Calculated properties

silicon-doped Hf0.5Zr0.5O2, monoclinic P21/c polymorph, 6.25% cation-site doping (on a (111) polar-phase template at -1% epitaxial strain, in its own energetically favored orientation, one Hf15Zr15Si2O64 quasirandom configuration) was studied in PBEsol (remark: not checked against measurements; the monoclinic phase is strongly distorted), where its mean static permittivity (at fixed strain) equals 23.7, its static permittivity normal to the film (at fixed strain, with its long axis at about 55° to the film's normal, its twofold axis at about 55° to the film's normal and the normal within its acute angle) equals 21.4, its mean optical permittivity equals 5.04, its lowest principal static permittivity (at fixed strain) equals 16.9, its middle principal static permittivity (at fixed strain) equals 23.3 and its highest principal static permittivity (at fixed strain) equals 31.0.

a lone Rh atom on free-standing defective graphene with a two-atom vacancy was studied in HSE06+rVV10 on r2SCAN+rVV10 geometries (remark: the same calculation in r2SCAN+rVV10 missed its lab check), where its binding energy (at its deepest site, against the free atom, positive if bound) equals 6.49 eV, its energy relative to the free atom (at the transition state for passing through) equals -5.86 eV, its energy relative to an adatom on the pristine sheet (at its deepest site) equals -5.22 eV and its energy relative to an adatom on the pristine sheet (at the transition state for passing through) equals -4.59 eV.

Within r2SCAN on r2SCAN+rVV10 geometries, a Se atom (bonded to 2 Si) of gaseous bis(trimethylsilyl)selenium (Se(SiMe3)2) (molecule in isolation) is found to have a Bader charge of Se (ground state) of -1.26 e and a Bader charge of Se (with the core hole, counting its charge) of -0.69 e.

the dissociation of adsorbed CH2CH(CH2)O into adsorbed CH2CHCH2 and O on Mo(321) was studied in harmonic transition-state theory on rev-vdW-DF2 (remark: this method missed its lab check on barriers), where its log10 of the forward rate constant in s⁻¹ (200 °C) equals 11.5, its log10 of the forward rate constant in s⁻¹ (300 °C) equals 11.8, its log10 of the forward rate constant in s⁻¹ (400 °C) equals 12.1 and its log10 of the backward rate constant in s⁻¹ (300 °C, per site at unit coverages) equals -3.4.

hexafluoroacetylacetone (enol) adsorbed on a free monolayer of MoS2, with one top S in 16 missing (intact molecule, surface coverage 0.72 nm^-2) was studied in r2SCAN+rVV10 (remark: not checked against measurements), where its adsorption energy (negative if bound) equals -0.61 eV.

gaseous Mo(NtBu)2Cl2⁻ (doublet, anion of: bis(tert-butylimido)dichloromolybdenum) was studied in ωB97X-D3(BJ), where its Hirshfeld charge on the Mo atom equals 0.57 e, its least positive Hirshfeld charge on one tert-butylimido ligand equals -0.41 e, its most positive Hirshfeld charge on one tert-butylimido ligand equals -0.36 e, its Hirshfeld charge on each Cl atom equals -0.40 e, its Hirshfeld spin population on the Mo atom equals 0.83 and its lowest Hirshfeld spin population on one tert-butylimido ligand equals 0.00.

Within r²SCAN, the phosphorus-phosphorus pair (PSi–PSi) in β-Si3N4 (P63/m, no. 176) (in the q = 0 charge state) (remark: such values missed their lab check) is found to have an initial-state N 1s binding-energy shift from the perfect crystal (one atom 1.5 Å from the defect's centre) of -1.14 eV, an initial-state N 1s binding-energy shift from the perfect crystal (mean over 2 atoms 1.8 Å from the defect's centre) of 0.19 eV, an initial-state N 1s binding-energy shift from the perfect crystal (one atom 2.3 Å from the defect's centre) of 0.29 eV, an initial-state N 1s binding-energy shift from the perfect crystal (one atom 2.6 Å from the defect's centre) of 0.59 eV, an initial-state Si 2p binding-energy shift from the perfect crystal (one atom 2.9 Å from the defect's centre, the lower in value of 2 sorts there) of -0.42 eV and an initial-state Si 2p binding-energy shift from the perfect crystal (mean over 2 atoms 2.9 Å from the defect's centre, the higher in value of 2 sorts there) of 0.08 eV.

Within r2SCAN+rVV10 on r2SCAN geometries, the recoil ejection of SiCl from the surface of Cl/Si(100)-(2×1) (two Cl per dimer, one on each atom) (COM kick to SiCl along the outward normal, 3 Si-Si bonds to slab, group's Si at depth 1.94 Å from topmost atom, A_cell = 1.18 nm², T = 0 K) (remark: the same calculation in r2SCAN missed its lab check on differences between elements' cohesive energies) is found to have a frozen-atom removal energy (to take neutral SiCl far away with every atom frozen) of 6.50 eV.

Within RPBE//rev-vdW-DF2, the dissociation step *Al(CH2CHCH2)(C2H5)2 → *Al(C2H5)2 + *CH2CHCH2 on the (110) facet of NiAl terminated by both Al and Ni is found to have an energy of the transition state relative to the gas-phase reactant of 0.12 eV.

A nickel interstitial defect (Ni_i) in 3C-SiC (F-43m, no. 216) (with 1 × 10²⁰ cm⁻³ of charge-neutral defects) was studied in HSE06 (partly with r2SCAN force constants) + T-matrix and Boltzmann transport (remark: the same calculation in r2SCAN missed its lab check), where its mean phonon-defect scattering rate (2 THz) equals 0.51 ns⁻¹, its mean phonon-defect scattering rate (3 THz) equals 4.8 ns⁻¹, its mean phonon-defect scattering rate (4 THz) equals 55 ns⁻¹, its mean phonon-defect scattering rate (6 THz) equals 130 ns⁻¹, its mean phonon-defect scattering rate (8 THz) equals 59 ns⁻¹ and its mean phonon-defect scattering rate (12 THz) equals 47 ns⁻¹.

A Zn atom (bonded to 4 O; 3.81 Å from the defect) at an O vacancy holding one H (charge -1; as H on metal; the missing O was bonded to 1 In and 2 Ga; nearest metals Ga at 1.6 Å, In at 2.3 Å, Ga at 2.6 Å, Zn at 3.5 Å and Ga at 3.5 Å) in a-InGaZnO4 (low density, 5.53 g/cc) was studied in r²SCAN (remark: such values missed their lab check; a learned potential made the glass; metals trap two of the electrons, and in HSE06 such forms are almost never as stable as charge +1; includes a lasting rearrangement of the glass), where its quadrupole coupling C_Q of ⁶⁷Zn equals 38.9 MHz and its field-gradient asymmetry η equals 0.81.

An In atom (neighbours O at 2.09, 2.09, 2.11, 2.24, 2.30 and 2.51 Å; nearest metal Zn at 3.23 Å; 2.45 Å from the defect) at interstitial H (charge 0; as H on metal; nearest metals Zn at 1.7 Å, In at 2.5 Å, In at 2.7 Å, Zn at 2.9 Å and In at 3.1 Å) in amorphous indium gallium zinc oxide with an atomic ratio of In:Ga:Zn = 4:1:1 was studied in r²SCAN (remark: a learned potential made the glass; the structure isn't a minimum in HSE06; this method's Ga and In couplings were 30 to 70% too small in two measured radicals; the isotropic part lacks core polarization; this form is never the stable one in HSE06), where its isotropic ¹¹⁵In hyperfine coupling equals -100 MHz, its principal ¹¹⁵In hyperfine value (smallest in size) equals -97.0 MHz, its principal ¹¹⁵In hyperfine value (middle in size) equals -100 MHz and its principal ¹¹⁵In hyperfine value (largest in size) equals -103 MHz.

a cluster of 2 Pt atoms on adsorbate-free Ge(100) in the p(2×2) buckled-dimer reconstruction (lowest-energy structure found, surface reactions included) was studied in PBEsol (remark: the same calculation in r2SCAN+rVV10 missed its lab check; may include a change of the surface itself; it reacts with the surface, and a lower structure may well be missing), where its energy per atom relative to the bulk metal equals 0.14 eV.

The tin-vacancy pair (SnHf–VO) in m-HfO2 (charge -1, spin 1/2, on the O site with 3 Hf at a mean 2.08 Å, about C1 symmetry, nucleus: Hf with 6 O at 2.03 to 2.24 Å, 3.0 Å from the atom with the most spin) was studied in DD-PBE0 on HSE06 geometries, where its net spin on the atom (in its Voronoi cell) equals 0.128 electrons.

A Ga atom (bonded to 5 O at 1.84 to 2.19 Å) in amorphous Ga-Zn oxide (Ga:Zn = 2:1) (defect-free, quenched sample 1) was studied in HSE06 on r2SCAN geometries (remark: such values missed their lab check; a learned potential made the glass; the sign means little, as η is near 1), where its quadrupole coupling C_Q of ⁷¹Ga equals 15.7 MHz.

The etch step HBr(g) → Br (on 1 Ga) + H (on 1 N) (HBr splitting its H-Br bond, starting over Ga and N) on clean (10-10) facet of GaN (0.99 nm² supercell) was studied in r2SCAN+rVV10 (remark: not checked against measurements; no saddle was found), where its activation barrier (from the start of the path) equals 0.00 eV.